{"compound": "a-In-Ga-O (cation ratio In:Ga = 1:5)", "system": "O atom (bonded to 3 Ga; 2.60 Å from the defect) at an O vacancy holding one H (charge +1; as H on metal; the missing O was bonded to 3 Ga; nearest metals Ga at 1.8 Å, Ga at 2.2 Å, Ga at 2.3 Å, Ga at 2.8 Å and Ga at 3.4 Å)", "method": "LAK on r²SCAN geometries", "remark": "such values missed their lab check; a learned potential made the glass", "¹⁷O quadrupole coupling constant (C_Q) [MHz]": 3.67}
{"compound": "amorphous phase of In-Ga-Zn-O with 5:1:3 cation stoichiometry", "system": "O atom (bonded to 2 In and 2 Zn; 3.03 Å from the defect) at an O vacancy (charge +2; the missing O was bonded to 2 In, 1 Ga and 1 Zn; nearest metals In at 2.3 Å, In at 2.3 Å, Zn at 2.5 Å, Ga at 2.9 Å and In at 3.3 Å)", "method": "LAK on r²SCAN geometries", "remark": "such values missed their lab check; a learned potential made the glass; the structure isn't a minimum in HSE06; includes a lasting rearrangement of the glass", "¹⁷O quadrupole coupling constant (C_Q) [MHz]": 1.58}
{"compound": "amorphous In-Ga-Zn oxide (In:Ga:Zn = 3:1:1)", "system": "O atom (bonded to 1 In and 2 Ga; 3.20 Å from the defect) at an O vacancy holding two H (charge +2; as one H on metal and a hydroxyl; the missing O was bonded to 3 In and 1 Ga; nearest metals Ga at 1.7 Å, In at 2.3 Å, In at 2.6 Å, In at 2.9 Å and In at 3.3 Å)", "method": "r²SCAN", "remark": "such values missed their lab check; a learned potential made the glass", "¹⁷O quadrupole coupling constant (C_Q) [MHz]": 4.94, "EFG asymmetry parameter η": 0.55}
{"compound": "amorphous phase of In-Ga-Zn-O with 2:1:2 cation stoichiometry", "system": "O atom (bonded to 3 In and 1 Zn; 3.08 Å from the defect) at interstitial H (charge -1; as H on metal; nearest metals In at 1.9 Å, In at 2.0 Å, Zn at 3.1 Å, Zn at 3.3 Å and Zn at 3.5 Å)", "method": "LAK on r²SCAN geometries", "remark": "such values missed their lab check; a learned potential made the glass; usually not the lowest form at this charge; includes a lasting rearrangement of the glass", "¹⁷O quadrupole coupling constant (C_Q) [MHz]": -1.59}
{"compound": "amorphous phase of In-Ga-Zn-O with 2:1:1 cation stoichiometry", "system": "O atom (bonded to 3 In at 2.09 to 2.14 Å), quenched, defect-free, sample ID 6", "method": "r²SCAN", "remark": "such values missed their lab check; a learned potential made the glass", "¹⁷O quadrupole coupling constant (C_Q) [MHz]": 3.85, "EFG asymmetry parameter η": 0.35}
{"compound": "InGaZnO4 in the amorphous phase", "system": "O atom (bonded to 3 In and 1 Ga; 3.72 Å from the defect) at interstitial H (charge -1; as a hydroxyl; nearest metals In at 2.4 Å, Zn at 2.5 Å, Ga at 2.6 Å, Zn at 2.9 Å and In at 3.0 Å)", "method": "r²SCAN", "remark": "such values missed their lab check; a learned potential made the glass; the structure isn't a minimum in HSE06; it may ionize in a larger cell; metals trap two of the electrons, and in HSE06 such forms are almost never as stable as charge +1", "¹⁷O quadrupole coupling constant (C_Q) [MHz]": -4.15, "EFG asymmetry parameter η": 0.40}
{"compound": "a-In-Ga-O (cation ratio In:Ga = 1:1)", "system": "O atom (bonded to 1 In and 2 Ga at 1.85 to 2.19 Å), quenched, defect-free, sample ID 1", "method": "HSE06 on r²SCAN geometries", "remark": "such values missed their lab check; a learned potential made the glass", "¹⁷O quadrupole coupling constant (C_Q) [MHz]": 6.19}
{"compound": "a-Ga-Zn-O (cation ratio Ga:Zn = 2:1)", "system": "O atom (bonded to 2 Ga and 2 Zn; 2.68 Å from the defect) at interstitial H (charge -1; as a hydroxyl; nearest metals Zn at 2.4 Å, Zn at 2.5 Å, Zn at 2.6 Å, Zn at 2.8 Å and Ga at 2.8 Å)", "method": "HSE06 on r²SCAN geometries", "remark": "such values missed their lab check; a learned potential made the glass; metals trap two of the electrons, and in HSE06 such forms are almost never as stable as charge +1; includes a lasting rearrangement of the glass", "¹⁷O quadrupole coupling constant (C_Q) [MHz]": -3.86}